With PBEsol+DMFT, we obtain for MnCN2 (space group P-6m2) (on the lattice of FeCN2) a largest lasting moment of a d shell in the paramagnet of 4.592 μB and a largest instantaneous moment of a d shell of 4.637 μB. Calculations on WLuSr2O6 (space group C2/m) with r²SCAN yield a lowest optical phonon at the zone centre (negative if imaginary) of 71.70 cm⁻¹. With PBEsol, we obtain for OsNaRbO4 (space group I-4) a calculated band gap of 1.22 eV. With PBEsol, we obtain for RbBeAs (space group P-6m2) (remark: without LO-TO splitting) a top optical phonon of 532 cm⁻¹.